Calculated properties

compound	system	theory	Te 5p character of the orbital vacated on vertical ionization [%]	rms radius of the orbital vacated by ionization without geometry relaxation [Å]
gaseous TeMe(NiPr2)	name: (diisopropylamido)(methyl)tellurium	ωB97M-V//ωB97X-D3(BJ)	93	1.7